DFT results

| crystal | space group | method | softest optical mode frequency at q = 0 (negative if unstable) [1/cm] |
|---|---|---|---|
| trigonal Al2Ge | P-3m1 | rVV10 | 162.2 |